We ran Stillinger-Weber (force field) on CdZn5STe5 (P3m1) and found that its modulus of rigidity (Hill average) is 22.43 GPa, its aggregate Young's modulus Y (VRH) is 59.52 GPa, its second-order elastic constant C11 is 87.23 GPa, its second-order elastic constant C12 is 44.22 GPa, its second-order elastic constant C13 is 39.71 GPa and its second-order elastic constant C33 is 93.86 GPa.

We ran PBE on Al3BN4 (Pm) and found that its calculated minimum direct band gap is 4.175 eV.

We ran PBE on MgZnGa4O8 (F-43m, #216) (ε_biax = +2.4% in the (110) plane) and found that its E_strain is 11.55 meV atom⁻¹ and its average in-plane stress (tensile positive) is 7.219 GPa.

When Ga3As2Sb (I-4m2, #119) is calculated with r²SCAN, the atomic volume is 24.7 Å^3/atom.

When MoNb2N3 (P-3m1) is calculated with PBE, the theoretical density is 8.507 g/cm³, the mean nearest-neighbour (NN) spacing is 2.182 Å, the cell length a is 3.108 Å, the c-axis lattice parameter is 7.554 Å and the average distance from the Mo site to its 6 nearest neighbors is 2.194 Å.

We ran PBE on Sb2Se8I (I422) and found that its calculated energy band gap is 0.00 eV.

When CdZn4Se5 (I-4m2) (+1.6% uniaxial strain along [110]) is calculated with PBE, the atomic volume is 24.9 Å^3/atom.

When Cs2HgF4 (I4/mmm, #139) (ε_biax = -1.5% in the (001) plane) is calculated with LDA (remark: without LO-TO splitting), the highest Γ-point phonon frequency is 415 cm⁻¹.